Computed values

formula; space group; case; functional; result
SnNa5P3; P21/c; -; r2SCAN; "rms displacement at 298 K (Na, a) 0.148 Å; rms displacement at 298 K (Na, b) 0.158 Å; rms displacement at 298 K (Na, c) 0.159 Å; rms displacement at 298 K (Sn, a) 0.098 Å; rms displacement at 298 K (Sn, b) 0.102 Å; rms displacement at 298 K (Sn, c) 0.099 Å"
SrNaAs; P-62m; electrons; HSE06 + SOC; "Seebeck coefficient at 300 K (doping 1e+18 per cm³) -247 μV/K; Seebeck coefficient at 300 K (doping 1e+19 per cm³) -90 μV/K; Seebeck coefficient at 300 K (doping 1e+20 per cm³) -29 μV/K"